Relaxed structures from a DFT study of acetylacetone (enol) adsorbed on Ge(110), with one H on each top Ge atom

They can include metastable forms and reference structures, such as a clean host or a free molecule. Learned potentials proposed many of the starting structures, and made any amorphous part.

A slab (C5Ge60H32O2), relaxed in r2SCAN+rVV10 with the first 24 atoms held:
99
Lattice="11.9997 0 0 0 11.3135 0 0 0 31" pbc="T T F"
H 2 0.518 5
H 6 0.518 5
H 10 0.518 5
H 0 3.724 5
H 4 3.724 5
H 8 3.724 5
H 2 6.175 5
H 6 6.175 5
H 10 6.175 5
H 0 9.381 5
H 4 9.381 5
H 8 9.381 5
Ge 2 1.414 6.253
Ge 6 1.414 6.253
Ge 10 1.414 6.253
Ge 0 2.828 6.253
Ge 4 2.828 6.253
Ge 8 2.828 6.253
Ge 2 7.071 6.253
Ge 6 7.071 6.253
Ge 10 7.071 6.253
Ge 0 8.485 6.253
Ge 4 8.485 6.253
Ge 8 8.485 6.253
Ge 6 -0.001 8.233
Ge -0.001 4.245 8.232
Ge 4 4.244 8.234
Ge 7.999 4.244 8.233
Ge 2 5.656 8.233
Ge 6 5.657 8.233
Ge 9.999 5.656 8.233
Ge 0 9.899 8.233
Ge 4 9.899 8.234
Ge 7.999 9.899 8.234
Ge 2 11.311 8.228
Ge 9.999 11.312 8.232
Ge 1.999 1.417 10.213
Ge 6 1.416 10.223
Ge 9.999 1.416 10.22
Ge -0.001 2.831 10.224
Ge 3.999 2.831 10.227
Ge 8 2.832 10.226
Ge 1.999 7.066 10.229
Ge 5.998 7.068 10.228
Ge 10 7.068 10.227
Ge 0 8.484 10.225
Ge 3.998 8.484 10.227
Ge 7.999 8.483 10.227
Ge 1.998 0.011 12.203
Ge 5.999 0 12.214
Ge 9.999 0.005 12.212
Ge -0.001 4.232 12.228
Ge 3.998 4.233 12.232
Ge 8 4.246 12.222
Ge 1.998 5.65 12.225
Ge 5.995 5.654 12.224
Ge 10.004 5.655 12.222
Ge 0.001 9.907 12.211
Ge 3.995 9.906 12.214
Ge 8.001 9.903 12.215
Ge 1.994 1.419 14.187
Ge 6.001 1.429 14.185
Ge 9.996 1.425 14.189
Ge 3.993 2.803 14.212
Ge 8 2.813 14.191
Ge 11.997 2.805 14.207
Ge 2 7.087 14.193
Ge 5.998 7.093 14.192
Ge 10.004 7.092 14.191
Ge 0.005 8.479 14.185
Ge 3.996 8.477 14.188
Ge 8.002 8.474 14.188
H 1.981 0.452 15.384
H 6.024 0.518 15.431
H 9.97 0.505 15.422
H 7.998 3.706 15.447
H 11.997 3.717 15.446
H 5.997 6.202 15.449
H 10.006 6.201 15.449
H 0.013 9.379 15.439
H 3.995 9.374 15.445
H 8.004 9.37 15.444
H 3.995 3.699 15.462
H 1.998 6.198 15.452
H 4.156 0.537 17.053
H 10.51 10.498 17.292
H 0.462 2.153 17.497
O 1.938 2.406 17.523
O 11.625 1.556 17.602
C 2.356 1.278 17.883
C 0.103 0.393 17.987
C 3.833 1.04 17.972
H 4.363 1.987 18.049
C 1.455 0.204 18.154
C 11.078 10.656 18.212
H 11.528 9.717 18.525
H 1.83 10.553 18.463
H 4.088 0.385 18.805
H 10.367 10.994 18.97

A slab (C5Ge60H32O2), relaxed in r2SCAN+rVV10 with the first 24 atoms held:
99
Lattice="11.9997 0 0 0 11.3135 0 0 0 31" pbc="T T F"
H 2 0.518 5
H 6 0.518 5
H 10 0.518 5
H 0 3.724 5
H 4 3.724 5
H 8 3.724 5
H 2 6.175 5
H 6 6.175 5
H 10 6.175 5
H 0 9.381 5
H 4 9.381 5
H 8 9.381 5
Ge 2 1.414 6.253
Ge 6 1.414 6.253
Ge 10 1.414 6.253
Ge 0 2.828 6.253
Ge 4 2.828 6.253
Ge 8 2.828 6.253
Ge 2 7.071 6.253
Ge 6 7.071 6.253
Ge 10 7.071 6.253
Ge 0 8.485 6.253
Ge 4 8.485 6.253
Ge 8 8.485 6.253
Ge 2 0 8.233
Ge 6.001 0.001 8.234
Ge 10 0 8.234
Ge 0 4.243 8.233
Ge 4.001 4.243 8.233
Ge 8.001 4.243 8.233
Ge 2.001 5.654 8.232
Ge 6.001 5.655 8.233
Ge 10 5.655 8.234
Ge 0 9.901 8.229
Ge 4.001 9.901 8.232
Ge 8 9.9 8.233
Ge 2 1.416 10.225
Ge 6.002 1.417 10.226
Ge 10.002 1.415 10.227
Ge 0.001 2.834 10.23
Ge 4 2.831 10.227
Ge 8.003 2.832 10.228
Ge 2.001 7.068 10.224
Ge 6.001 7.067 10.226
Ge 10.001 7.068 10.227
Ge 0.001 8.482 10.213
Ge 4.001 8.483 10.22
Ge 8.001 8.483 10.223
Ge 3.997 4.244 12.222
Ge 8.005 4.246 12.224
Ge 0.002 4.25 12.225
Ge 2.002 5.667 12.228
Ge 6.001 5.654 12.222
Ge 10.002 5.668 12.233
Ge 0.003 9.889 12.203
Ge 4.001 9.895 12.211
Ge 8.002 9.9 12.213
Ge 2 11.306 12.211
Ge 6 11.31 12.215
Ge 10.006 11.307 12.214
Ge 1.996 1.421 14.185
Ge 5.999 1.425 14.188
Ge 10.004 1.423 14.188
Ge 0.001 2.813 14.193
Ge 3.997 2.807 14.191
Ge 8.002 2.807 14.192
Ge 2.004 7.095 14.207
Ge 6 7.087 14.191
Ge 10.008 7.098 14.213
Ge 0.008 8.482 14.187
Ge 4.005 8.476 14.188
Ge 7.999 8.472 14.185
H 1.988 0.52 15.438
H 5.997 0.528 15.443
H 10.007 0.526 15.445
H 3.995 3.698 15.449
H 8.004 3.698 15.45
H 2.004 6.185 15.447
H 6.002 6.194 15.446
H 0.023 9.449 15.384
H 4.029 9.395 15.422
H 7.973 9.385 15.429
H 0.003 3.702 15.452
H 10.005 6.203 15.463
H 9.843 9.32 17.047
H 3.497 10.745 17.304
O 0.081 7.506 17.531
H 1.558 7.77 17.504
O 2.389 8.373 17.608
C 11.657 8.631 17.891
C 10.178 8.859 17.982
C 1.904 9.533 17.994
H 9.658 7.91 18.098
C 0.551 9.711 18.16
C 2.922 10.59 18.22
H 2.463 0.215 18.521
H 0.169 10.674 18.469
H 9.921 9.542 18.791
H 3.627 10.262 18.987

A slab (C5Ge60H32O2), relaxed in r2SCAN+rVV10 with the first 24 atoms held:
99
Lattice="11.9997 0 0 0 11.3135 0 0 0 31" pbc="T T F"
H 2 0.518 5
H 6 0.518 5
H 10 0.518 5
H 0 3.724 5
H 4 3.724 5
H 8 3.724 5
H 2 6.175 5
H 6 6.175 5
H 10 6.175 5
H 0 9.381 5
H 4 9.381 5
H 8 9.381 5
Ge 2 1.414 6.253
Ge 6 1.414 6.253
Ge 10 1.414 6.253
Ge 0 2.828 6.253
Ge 4 2.828 6.253
Ge 8 2.828 6.253
Ge 2 7.071 6.253
Ge 6 7.071 6.253
Ge 10 7.071 6.253
Ge 0 8.485 6.253
Ge 4 8.485 6.253
Ge 8 8.485 6.253
Ge -0.001 4.244 8.233
Ge 3.999 4.244 8.233
Ge 8 4.244 8.233
Ge 1.999 5.656 8.233
Ge 6 5.656 8.233
Ge 10 5.656 8.233
Ge 0 9.898 8.234
Ge 4 9.899 8.233
Ge 8 9.899 8.234
Ge 2 11.312 8.232
Ge 6 11.311 8.228
Ge 10 11.312 8.233
Ge 2 1.416 10.22
Ge 5.999 1.417 10.212
Ge 10 1.416 10.223
Ge 0 2.833 10.226
Ge 3.999 2.832 10.226
Ge 8 2.831 10.227
Ge 2.001 7.067 10.228
Ge 5.998 7.065 10.229
Ge 9.998 7.068 10.227
Ge 0 8.482 10.227
Ge 3.999 8.483 10.225
Ge 7.998 8.483 10.226
Ge 1.999 0.008 12.213
Ge 5.998 0.008 12.199
Ge 0.001 4.245 12.223
Ge 3.999 4.228 12.235
Ge 7.998 4.236 12.229
Ge 5.997 5.649 12.225
Ge 2.006 5.654 12.225
Ge 9.997 5.655 12.224
Ge 0.003 9.903 12.215
Ge 3.999 9.907 12.21
Ge 7.995 9.905 12.214
Ge 9.999 11.312 12.213
Ge 1.994 1.421 14.195
Ge 5.995 1.413 14.182
Ge 10.002 1.429 14.184
Ge 0.002 2.813 14.192
Ge 3.997 2.798 14.215
Ge 7.992 2.801 14.203
Ge 2.005 7.094 14.193
Ge 6 7.089 14.192
Ge 9.999 7.094 14.192
Ge 0.003 8.475 14.189
Ge 4.005 8.481 14.184
Ge 7.997 8.478 14.189
H 5.998 0.447 15.38
H 1.962 0.5 15.424
H 10.018 0.519 15.432
H 11.996 3.707 15.447
H 9.998 6.202 15.449
H 0.003 9.373 15.444
H 4.017 9.383 15.436
H 7.994 9.376 15.444
H 4.005 3.707 15.456
H 7.992 3.693 15.459
H 2.008 6.203 15.451
H 5.997 6.201 15.451
H 8.227 1 17.104
H 2.334 10.447 17.241
O 3.59 1.432 17.547
H 4.883 2.168 17.498
O 5.912 2.239 17.582
C 3.983 0.296 17.913
C 6.29 1.034 17.941
C 5.367 0.03 18.131
C 7.756 0.856 18.081
C 2.962 10.532 18.13
H 3.411 9.567 18.356
H 5.698 10.358 18.426
H 8.008 11.179 18.453
H 8.163 1.62 18.746
H 2.308 10.829 18.953

A slab (C5Ge60H32O2), relaxed in r2SCAN+rVV10 with the first 24 atoms held:
99
Lattice="11.9997 0 0 0 11.3135 0 0 0 31" pbc="T T F"
H 2 0.518 5
H 6 0.518 5
H 10 0.518 5
H 0 3.724 5
H 4 3.724 5
H 8 3.724 5
H 2 6.175 5
H 6 6.175 5
H 10 6.175 5
H 0 9.381 5
H 4 9.381 5
H 8 9.381 5
Ge 2 1.414 6.253
Ge 6 1.414 6.253
Ge 10 1.414 6.253
Ge 0 2.828 6.253
Ge 4 2.828 6.253
Ge 8 2.828 6.253
Ge 2 7.071 6.253
Ge 6 7.071 6.253
Ge 10 7.071 6.253
Ge 0 8.485 6.253
Ge 4 8.485 6.253
Ge 8 8.485 6.253
Ge 1.999 0 8.234
Ge 5.999 0 8.233
Ge 9.999 0.001 8.234
Ge 3.999 4.243 8.233
Ge 7.999 4.243 8.233
Ge 11.999 4.243 8.233
Ge 1.998 5.655 8.233
Ge 6 5.655 8.233
Ge 9.999 5.655 8.233
Ge 3.999 9.901 8.228
Ge 7.999 9.9 8.232
Ge 11.998 9.901 8.233
Ge 1.999 1.417 10.226
Ge 5.998 1.416 10.224
Ge 9.997 1.417 10.227
Ge -0.001 2.831 10.227
Ge 3.999 2.834 10.229
Ge 7.997 2.833 10.228
Ge 1.998 7.068 10.226
Ge 5.999 7.067 10.227
Ge 9.997 7.067 10.226
Ge 3.998 8.482 10.212
Ge 7.998 8.483 10.221
Ge 11.997 8.483 10.222
Ge 0 4.244 12.223
Ge 7.991 4.245 12.224
Ge 3.999 4.251 12.224
Ge 1.998 5.664 12.229
Ge 5.997 5.672 12.236
Ge 9.995 5.653 12.223
Ge 3.999 9.891 12.199
Ge 7.997 9.892 12.215
Ge 11.997 9.901 12.211
Ge 2.001 11.308 12.213
Ge 5.997 11.306 12.209
Ge 9.994 11.31 12.215
Ge 1.999 1.421 14.188
Ge 5.99 1.42 14.183
Ge 9.994 1.424 14.189
Ge 3.996 2.812 14.191
Ge 7.991 2.805 14.193
Ge 11.997 2.806 14.192
Ge 2.003 7.099 14.203
Ge 5.997 7.101 14.216
Ge 9.993 7.086 14.192
Ge 4 8.487 14.182
Ge 8 8.477 14.198
Ge 11.992 8.471 14.181
H 2.003 0.524 15.444
H 5.975 0.517 15.434
H 9.993 0.527 15.444
H -0.001 3.697 15.449
H 10.002 6.193 15.447
H 8.031 9.396 15.43
H 11.974 9.383 15.427
H 3.997 9.454 15.379
H 3.999 3.699 15.451
H 7.988 3.696 15.451
H 2.002 6.206 15.457
H 5.987 6.192 15.457
H 1.661 8.921 17.111
H 7.533 10.794 17.218
H 5.003 7.743 17.487
O 6.298 8.472 17.533
O 3.973 7.675 17.576
C 3.601 8.88 17.94
C 5.91 9.608 17.909
C 2.136 9.063 18.086
C 4.529 9.879 18.132
C 6.937 10.679 18.126
H 6.495 0.323 18.396
H 4.203 10.864 18.433
H 1.889 10.054 18.459
H 1.728 8.301 18.753
H 7.62 10.357 18.915
